DFT results

AgScS2 (Fd-3m) was studied in r2SCAN, of the electrons alone, at long wavelengths, where its RI equals 2.840 and its n_max − n_min equals 0.000.

Rb2Ca2W3O12 (P212121) was studied in r2SCAN, of the electrons alone, at long wavelengths, where its RI equals 1.643 and its n_max − n_min equals 0.003.

LiAs (lithium monoarsenide) (P21/c) was studied in r2SCAN, of the electrons alone, at long wavelengths, where its RI equals 3.411 and its n_max − n_min equals 0.133.

As measured, Al2O3 (R-3c) has a refractive index of 1.77 (ruby, ruby) and a size of the birefringence of 0.008 (corundum, ruby and sapphire varieties). Within r2SCAN, of the electrons alone, at long wavelengths, α-Al2O3 (R-3c) is found to have a RI of 1.749 and a n_max − n_min of 0.009.